Calculated properties

At the DFT-HSE06 level, the (10-10) surface of Fe3Al2Ge (P63/mmc) (8.4 Å film) shows a work function of 4.34 eV.
At the DFT-HSE06 level, the (11-20) surface of ZrMo2SiC4 (P3m1) (5.1 Å film) shows a work function of 3.94 eV.
According to DFT-PBEsol, the (110) face of ZnLaCa (I4mm) (5.1 Å thin film) has a work function of 3.07 eV.
According to MS0, the (110) face of MnMoNbTa (P4mm) (6.6 Å thin film) (remark: doubtful: the cells may be in different spin or electronic states, so their differences needn't come from the stated change) has a work function of 4.61 eV.
According to r²SCAN+SOC, the (110) face of AgLaMgCa (P4mm) (5.3 Å thin film) has a work function of 2.98 eV.
According to DFT-HSE06, the (110) face of WNb8 (I4/mmm) (6.9 Å thin film) has a work function of 4.71 eV.
At the SOGGA level, the (110) surface of LaYAg2 (Fm-3m) (7.8 Å film) shows a work function of 3.03 eV.
At the DFT-HSE06 level, the (001) face of Al4GaCu7 (P-1) (19.0 Å thin film) shows a work function of 4.65 eV.
According to DFT-r2SCAN, the (100) surface of Sr3As2 (Immm) (9.1 Å film) has a work function of 2.95 eV.
According to DFT-r2SCAN, the (001) face of Zn2Mg (C2/c) (4.8 Å thin film) has a work function of 3.95 eV.
At the DFT-PBEsol level, the (100) surface of VMo8 (I4/mmm) (9.3 Å film) shows a work function of 4.16 eV.
At the r²SCAN+D3(BJ)+SOC level, a sheet of TaSn3S2Se6 (P2/m) (2 layers) (remark: doubtful) shows a work function of 5.45 eV.
At the DFT-r2SCAN level, a neutral F-site vacancy (VF) in a sheet of Ti2CF2 (supercell size: 45 atoms) (remark: doubtful) shows a work function of 4.46 eV.
At the DFT-r2SCAN level, substitutional F on the S site (FS) (3-fold site) in a sheet of discandium trisulfide (substitution level 1/21) (remark: doubtful) shows a work function of 4.82 eV.
At the DFT-r2SCAN level, the (100) face of Pd8MnV2 (C2/m) (13.2 Å thin film) shows a work function of 4.08 eV.
At the DFT (LDA) level, the (010) surface of V2CuGa (P21/m) (9.4 Å film) shows a work function of 4.28 eV.